{"compound": "Ag2NiGaF8", "space_group": "Cmmm", "system": "(0 1 0) slab, 11.1 Å film", "method": "r2SCAN+rVV10", "work function [eV]": 7.3}
{"compound": "Mg2MnNi3", "space_group": "P63/mmc", "system": "(10-10) slab, 4.2 Å film", "method": "PBEsol", "work function [eV]": 3.9}